Calculated properties

Calculations on Ti on Si's site next to interstitial O in 4H-SiC in P63mc (4H polytype, charge -1, spin 1/2, on the quasi-cubic site of Si, about Cs symmetry, nucleus: Ti with 1 O at 1.95 Å and 4 C at 2.03 to 2.08 Å, part of the defect and with the most spin) with PBEsol on HSE06 geometries (remark: transition-metal guests' couplings missed their lab check; this charge is never the stable one; sensitive to the k-mesh; rough, as it's sensitive to the k-mesh; the orbital term is left out, and may be large) yield an axial component of the ⁴⁷Ti hyperfine tensor, (A∥ − a_iso)/2 of -6.97 MHz.
Calculations on S substituting for Cu at the Σ9 (221)[1-10] symmetric tilt grain boundary in fcc Cu (one S atom per 0.39 nm² of boundary, pulled along its normal at 0 K with the lateral lattice held, 80-site bicrystal 5.1 Å across at its narrowest with boundaries 12 Å apart) with RPBE (remark: not checked against measurements) yield a last normal stress before it first gives way of 8.6 GPa.
Calculations on one N atom on free-standing monolayer h-BN with a vacancy cluster of one B and its three nearest neighbours with HSE06-D3(BJ) on r2SCAN+rVV10 geometries (remark: r2SCAN+rVV10 missed the one such barrier measured; bonds of the sheet break open; changing places with one of the sheet's atoms may be far easier; partly strain, at r2SCAN+rVV10's lattice constant) yield an E(TS) − E(sheet) − E(free atom) for passage through the sheet of -6.53 eV, a relative energy at the transition state for passing through the sheet (reference ½ N2) of -1.66 eV and a transmission transition-state energy referenced to the adsorbed atom on the undefected layer of -6.33 eV.
Calculations on a Ga atom (neighbours O at 1.80, 1.85, 1.85 and 1.91 Å; nearest metal Zn at 2.85 Å; 2.08 Å from the defect) at an O vacancy (charge +2; the missing O was bonded to 3 Ga and 1 Zn; nearest metals Ga at 2.1 Å, Ga at 2.3 Å, Ga at 2.3 Å, Zn at 2.4 Å and Ga at 3.0 Å) in amorphous multicomponent oxide with In, Ga and Zn cations in a mole ratio of 1:3:2 with LAK on r2SCAN geometries (remark: such values missed their lab check; a learned potential made the glass; the sign means little, as η is near 1) yield a ⁷¹Ga QCC (C_Q) of -21.8 MHz and an electric field gradient asymmetry parameter of 0.96.
Calculations on near-interface B_Si in the Si3N4/Si(001) system (9.3 Å from interface 1 on the Si side) with HSE06 hybrid DFT (remark: one site in one model; shallow levels aren't counted) yield a charge state stable for all Fermi levels in the Si band gap of -1 e.
With optB88-vdW//rev-vdW-DF2, we obtain for the reaction Pt(acac)2(g) + 19/2 O2(g) → Pt(s) + 6 CO2(g) + 4 CO(g) + 7 H2O(g) (acac: acetylacetonate) (remark: this method missed its lab check, putting depositions too far uphill) a ΔE_rxn (electronic) of -35.47 eV, a Δ_rG at 200 °C, p_i = 1 bar for every gas of -40.18 eV, a Δ_rG at 300 °C, p_i = 1 bar for every gas of -41.12 eV and a Δ_rG at 400 °C, p_i = 1 bar for every gas of -42.07 eV.
Calculations on an ordered monolayer of the thiol C7H8S (R-SH → RS* + ½ H2, R = benzyl) on bare NiAl(110) (3.46 molecules per nm², 2 per cell) with optB88-vdW on rev-vdW-DF2 geometries (remark: this kind of calculation missed its lab check; such changes were mostly too negative; noisy by about 0.05 eV) yield a work function shift relative to the uncoated surface of -0.98 eV.
Calculations on an O atom (bonded to 2 In and 1 Ga; 3.76 Å from the defect) at an O vacancy holding two H (charge 0; as two H on metals; the missing O was bonded to 3 In and 1 Zn; nearest metals In at 2.2 Å, Zn at 2.2 Å, In at 2.3 Å, In at 2.5 Å and Ga at 3.2 Å) in amorphous In-Ga-Zn oxide (In:Ga:Zn = 4:1:1) with r2SCAN meta-GGA (remark: such values missed their lab check; a learned potential made the glass) yield an electric quadrupole coupling constant C_Q of the O-17 nucleus of 5.29 MHz and an electric field gradient asymmetry parameter of 0.56.
With HSE06-D3(BJ)//r2SCAN+rVV10, we obtain for the reaction O-H* + O-Ge(OH)3* → (O)2Ge(OH)2* + H2O (condensation; following O-H* + GeCl4 → O-GeCl3* + HCl and then O-GeCl3* + H2O → O-GeCl2(OH)* + HCl and then O-GeCl2(OH)* + H2O → O-GeCl(OH)2* + HCl and then O-GeCl(OH)2* + H2O → O-Ge(OH)3* + HCl; the grafted Ge is bonded to one O of the surface) on amorphous SiO2 with a surface OH density of 4.1 nm⁻² (1.45 nm² supercell) (remark: not checked against measurements; one patch of a glass that a learned potential made) an energy of the separated products relative to the initial state of 0.28 eV.
Calculations on an N atom (in C8H26HfN4; bonded to 2 C and Hf; one of 2 alike) of reacted Hf(NMe2)4 (turned into C8H26HfN4 (with H2 from the slab, on O)) on AlN(0001) with OH (θ = 3/4) and H2O (θ = 1/4) coadsorbed on separate top-layer Al atoms (surface coverage 1.00 nm⁻²) with r2SCAN ΔSCF on r2SCAN+rVV10 geometries (remark: its lab check passed, but had no case like this; the slab has an unscreened polarization field; the surface is metastable, as it has a lower form; other products may be lower) yield a relaxation contribution to the N 1s chemical shift with respect to the substrate peak of 0.52 eV.
Calculations on a Ga atom (bonded to 4 O at 1.84 to 1.91 Å) (the higher in coupling of 2 such) in amorphous InGaO_x (In/Ga = 1/5) (undefected host, quenched structure no. 8) with r2SCAN meta-GGA (remark: such values missed their lab check; a learned potential made the glass) yield a ⁷¹Ga QCC (C_Q) of 17.3 MHz and an electric field gradient asymmetry parameter of 0.57.
Calculations on an O atom (bonded to 2 Si at 1.61 to 1.66 Å with an angle of 145°; 3.4 Å from the defect's centre; 0.5 Å into the amorphous SiO2 from the interface) at a Si dangling bond (backed by two Si and one Ge) (charge 0; spin moment 1 μB; 1.0 Å into the Si0.75Ge0.25 from the interface) in a stack of nitrided SiO2 on Si0.75Ge0.25(110) coherently strained to Si with PBEsol ΔSCF on HSE06 geometries (remark: atoms' shifts narrowly missed their lab check; one small model of the interface; the mean of any spin-split line) yield a ΔBE (O 1s, same atom, with defect minus without) of -0.02 eV.
With PBEsol on r2SCAN+rVV10 geometries, we obtain for a free-standing (010) film of 6 cation layers cut from polar orthorhombic (Pca21) ZrO2 (polar axis c, with 1 × (O added as a peroxide) on each face per 27 Å² cell) (remark: not checked against measurements; the bare film is only metastable) a surface peroxide formation energy E_f per extra O atom (bare slab reference, O2 reservoir, negative if favorable) of 0.116 eV.
Calculations on InAs (F-43m) with Ca on 1.56% of the In sites (2.8×10²⁰ cm⁻³) (periodic array of neutral dopants, at the undoped r2SCAN+rVV10 lattice, no spin-orbit coupling) with r2SCAN meta-GGA (remark: not checked against measurements) yield an E_V − E_F (undoped host with the same number of holes in jellium) of 0.115 eV.
With DD-PBE0, we obtain for interstitial O in amorphous Ga-Zn-O with an Ga/Zn atomic ratio of 1/2 (peroxide site (stable at charge 0), O(1) coordinated by Zn 1.96 Å, Ga 1.98 Å, O(2) by Ga 1.89 Å, Zn 2.08 Å) (remark: a learned potential made the glass; not checked against measurements, and a related check on crystals missed; a single hole may be bound too weakly; one site in one model) an effective U parameter (correlation energy) of -0.51 eV.
With HSE06 on r2SCAN geometries, we obtain for an In atom (bonded to 6 O at 2.07 to 2.28 Å) in amorphous multicomponent oxide with In, Ga and Zn cations in a mole ratio of 1:1:2 (undefected host, quenched structure no. 7) (remark: such values missed their lab check, which had only other elements; a learned potential made the glass) a ¹¹⁵In C_Q of 179 MHz.